RPA@r2SCAN gives ZnRuY [P6̄m2] an enthalpy of formation of -0.3 eV atom⁻¹. r²SCAN predicts that ordered Cd₀.₅Mg₀.₅S₀.₂₅Te₀.₇₅ [P3m1] has an enthalpy of formation of -0.9 eV atom⁻¹. PET-MAD-S 1.6+D3(BJ) (machine-learned potential) gives Ca₂LiNSe [P4/mmm] an enthalpy of formation of -1.5 eV atom⁻¹. GGA-PBEsol predicts that GaV₃C₂ [P6₃/mmc] has an enthalpy of formation of -0.6 eV atom⁻¹. rSCAN predicts that NiPdTe₄ [P2/m] (remark: doubtful: it includes the strain energy of another functional's geometry) has an enthalpy of formation of -0.3 eV atom⁻¹. SCAN predicts that Mg₃SSe₂ [Immm] (remark: doubtful: it includes the strain energy of another functional's geometry) has an enthalpy of formation of -1.5 eV atom⁻¹. HSE06 predicts that ordered Si₃Sn₀.₅Ge₁.₅C [Fmm2] has an enthalpy of formation of 0.3 eV atom⁻¹. MS-PBEl predicts that TaCu₃S₂Te₂ [Cmm2] (remark: doubtful: it includes the strain energy of another functional's geometry) has an enthalpy of formation of -0.4 eV atom⁻¹. PET-OMat-S (machine-learned potential) predicts that HgMgLiP [F4̄3m] has an enthalpy of formation of -0.3 eV atom⁻¹. BEEF-vdW gives Mg₂PbSnSeTe₃ [Pm] an enthalpy of formation of -0.6 eV atom⁻¹. PET-OMat-S (machine-learned potential) gives InPt₂Y₂ [Immm] an enthalpy of formation of -1.0 eV atom⁻¹. optB88-vdW predicts that Zn₃La [P6₃/mmc] has an enthalpy of formation of -0.3 eV atom⁻¹.